Compound & Space group & System & Theory & Remark & Result & observed \\
\hline
Dy$_2$CuO$_4$ & I4/mmm & - & DFT (PBEsol) & - & density 8.960 g/cm³; mean distance to the nearest neighbour 2.100 Å; lattice constant a 3.832 Å; lattice constant c 11.43 Å; mean distance from the Dy site to its 4 nearest neighbours 2.238 Å & - \\
SrPtPb & P213 & +1.5% biaxial strain in the (001) plane & r2SCAN meta-GGA & - & density 8.894 g/cm³; mean distance to the nearest neighbour 2.854 Å; shortest distance from Pt to its first shell of neighbours 2.698 Å; longest distance from Pt to its first shell of neighbours 2.702 Å; strain normal to the (001) plane -1.599 % & - \\
PtMoSi & Cmmm & - & r2SCAN meta-GGA & - & density 12.07 g/cm³; mean distance to the nearest neighbour 2.574 Å; lattice constant a 4.004 Å; lattice constant b 11.55 Å; lattice constant c 3.795 Å; mean distance from the Si site to its 12 nearest neighbours 2.750 Å & - \\
ZnTi$_{5}$Ge$_{2}$ & I4/mmm & - & r2SCAN meta-GGA & - & density 5.891 g/cm³; mean distance to the nearest neighbour 2.782 Å; lattice constant a 3.977 Å; lattice constant c 16.04 Å; mean distance from the Ge site to its 12 nearest neighbours 2.795 Å & - \\
Ti3NbSi2 & Cmme & - & r2SCAN meta-GGA & - & density 5.178 g/cm³; mean distance to the nearest neighbour 2.582 Å; lattice constant a 4.980 Å; lattice constant b 8.668 Å; lattice constant c 8.697 Å & - \\
La2S2Te & P-3m1 & - & DFT (PBEsol) & - & density 5.356 g/cm³; mean distance to the nearest neighbour 2.919 Å; lattice constant a 4.680 Å; lattice constant c 7.675 Å; mean distance from the La site to its 4 nearest neighbours 2.815 Å & - \\
Na2PbF2I4 & I4/mmm & - & HSE06 hybrid DFT & - & density 4.566 g/cm³; mean distance to the nearest neighbour 2.791 Å; lattice constant a 8.118 Å; lattice constant c 8.817 Å; mean distance from the Na site to its 12 nearest neighbours 3.766 Å & - \\
CdCu$_{3}$O$_{4}$ & R$\bar{3}$m & - & r2SCAN meta-GGA & - & density 7.503 g/cm³; mean distance to the nearest neighbour 2.137 Å; lattice constant a 3.065 Å; lattice constant c 59.89 Å; mean distance from the Cu site to its 6 nearest neighbours 2.116 Å & - \\
LaFe2CoC & P4/mmm & - & r2SCAN meta-GGA & - & density 7.622 g/cm³; mean distance to the nearest neighbour 2.229 Å; lattice constant a 4.110 Å; lattice constant c 4.146 Å; mean distance from the La site to its 12 nearest neighbours 2.915 Å & - \\
Pt$_{2}$TiSe$_{4}$Te$_{2}$ & Cm & - & r2SCAN+D3(BJ) & - & density 8.029 g/cm³; mean distance to the nearest neighbour 2.535 Å; lattice constant a 18.98 Å; lattice constant b 3.750 Å; lattice constant c 5.864 Å; β of the conventional cell 90.37 ° & - \\
Sn$_{4}$CdS$_{5}$ & I4/mmm & - & r2SCAN meta-GGA & - & density 5.001 g/cm³; mean distance to the nearest neighbour 2.623 Å; lattice constant a 4.094 Å; lattice constant c 29.62 Å; mean distance from the S site to its 6 nearest neighbours 2.919 Å & - \\
Al$_{6}$ScMg & P4/mmm & - & r2SCAN meta-GGA & - & density 2.793 g/cm³; mean distance to the nearest neighbour 2.889 Å; lattice constant a 5.794 Å; lattice constant c 4.093 Å; mean distance from the Al site to its 12 nearest neighbours 2.896 Å & - \\
Al2SSe2 & P-3m1 & - & rev-vdW-DF2 & - & density 3.884 g/cm³; mean distance to the nearest neighbour 2.486 Å; lattice constant a 3.620 Å; lattice constant c 9.189 Å; mean distance from the Al site to its 6 nearest neighbours 2.557 Å & - \\
Ga$_{3}$Al$_{2}$As$_{5}$ & Imm2 & - & HSE06 hybrid DFT & - & density 4.629 g/cm³; mean distance to the nearest neighbour 2.457 Å; lattice constant a 4.015 Å; lattice constant b 20.07 Å; lattice constant c 5.677 Å; mean distance from the Al site to its 4 nearest neighbours 2.457 Å & - \\
IrAl$_{2}$ & I4$_{1}$/amd & - & r2SCAN meta-GGA & - & density 8.776 g/cm³; mean distance to the nearest neighbour 2.584 Å; lattice constant a 2.879 Å; lattice constant c 22.48 Å; mean distance from the Ir site to its 12 nearest neighbours 2.682 Å & - \\
MgLi$_{2}$I$_{4}$ & Imma & - & HSE06 hybrid DFT & - & density 4.264 g/cm³; mean distance to the nearest neighbour 2.896 Å; lattice constant a 8.591 Å; lattice constant b 8.604 Å; lattice constant c 11.50 Å & - \\
SnBi2HfO6 & R3 & - & r2SCAN meta-GGA & - & density 8.963 g/cm³; mean distance to the nearest neighbour 2.172 Å; lattice constant a 6.028 Å; lattice constant c 14.33 Å; mean distance from the Sn site to its 6 nearest neighbours 2.447 Å & - \\
Ba3Sr2PbO6 & C2 & - & HSE06 hybrid DFT & - & density 6.355 g/cm³; mean distance to the nearest neighbour 2.523 Å; lattice constant a 6.601 Å; lattice constant b 11.43 Å; lattice constant c 6.522 Å; β of the conventional cell 108.9 ° & - \\
AgAlSe2 & P-4m2 & - & r2SCAN meta-GGA & - & density 4.953 g/cm³; mean distance to the nearest neighbour 2.471 Å & AgAlSe2 (chalcopyrite, I-42d): density = 5.07 g/cm³ (X-ray) \\
In$_{4}$Y & P2$_{1}$/m & - & DFT (PBEsol) & - & density 7.524 g/cm³; mean distance to the nearest neighbour 3.169 Å; lattice constant a 4.436 Å; lattice constant b 4.531 Å; lattice constant c 12.23 Å; β of the conventional cell 100.2 ° & - \\
HfAgZn2 & Fm-3m & - & r2SCAN meta-GGA & - & density 10.62 g/cm³; mean distance to the nearest neighbour 2.766 Å; lattice constant a 6.389 Å; mean distance from the Hf site to its 8 nearest neighbours 2.766 Å & - \\
GaCu$_{2}$AuLu$_{4}$ & R$\bar{3}$m & - & r2SCAN meta-GGA & - & density 11.22 g/cm³; mean distance to the nearest neighbour 2.938 Å; lattice constant a 4.849 Å; lattice constant c 23.85 Å; mean distance from the Lu site to its first shell of neighbours 3.098 Å & - \\
La$_{2}$AsSe & C2/c & - & r2SCAN meta-GGA & - & density 6.149 g/cm³; mean distance to the nearest neighbour 3.047 Å; lattice constant a 8.703 Å; lattice constant b 17.40 Å; lattice constant c 7.535 Å; β of the conventional cell 125.2 ° & - \\
Na2CdSiSeS3 & Cmc21 & - & HSE06 hybrid DFT & - & density 3.418 g/cm³; mean distance to the nearest neighbour 2.418 Å; lattice constant a 10.26 Å; lattice constant b 10.53 Å; lattice constant c 6.507 Å & - \\
Rh$_{2}$MgCaSi$_{2}$ & P$\bar{3}$m1 & - & r2SCAN meta-GGA & - & density 5.139 g/cm³; mean distance to the nearest neighbour 2.575 Å; lattice constant a 4.197 Å; lattice constant c 6.912 Å; mean distance from the Rh site to its 7 nearest neighbours 2.525 Å & - \\
Pb$_{5}$SrTe$_{6}$ & C2/m & - & r2SCAN meta-GGA & - & density 7.370 g/cm³; mean distance to the nearest neighbour 3.262 Å; lattice constant a 8.050 Å; lattice constant b 13.94 Å; lattice constant c 8.046 Å; β of the conventional cell 109.5 ° & - \\
Hf6NO & P-3 & - & r2SCAN meta-GGA & - & density 13.25 g/cm³; mean distance to the nearest neighbour 2.231 Å; lattice constant a 5.564 Å; lattice constant c 15.44 Å & - \\
CdAg$_{3}$ & Pm$\bar{3}$m & - & r2SCAN meta-GGA & - & density 10.05 g/cm³; mean distance to the nearest neighbour 2.942 Å; lattice constant a 4.161 Å; mean distance from the Cd site to its 12 nearest neighbours 2.942 Å & - \\
NiMo5 & Cmmm & - & r2SCAN meta-GGA & - & density 9.959 g/cm³; mean distance to the nearest neighbour 2.664 Å; lattice constant a 4.453 Å; lattice constant b 9.195 Å; lattice constant c 4.385 Å; mean distance from the Ni site to its 8 nearest neighbours 2.700 Å & - \\
Ru$_{2}$LaKO$_{6}$ & P4/mmm & - & r2SCAN meta-GGA & - & density 6.455 g/cm³; mean distance to the nearest neighbour 2.117 Å; lattice constant a 3.940 Å; lattice constant c 7.892 Å; mean distance from the K site to its 12 nearest neighbours 2.881 Å & - \\
Cu$_{2}$NbTi$_{3}$ & P4/mmm & - & DFT (PBEsol) & - & density 6.744 g/cm³; mean distance to the nearest neighbour 2.673 Å; lattice constant a 3.153 Å; lattice constant c 9.008 Å; mean distance from the Cu site to its 13 nearest neighbours 2.824 Å & - \\
Cu$_{3}$Mn$_{2}$ & I4/mmm & - & r2SCAN meta-GGA & not the ground state & density 7.689 g/cm³; mean distance to the nearest neighbour 2.547 Å; lattice constant a 3.026 Å; lattice constant c 14.17 Å; mean distance from the Cu site to its 10 nearest neighbours 2.612 Å & - \\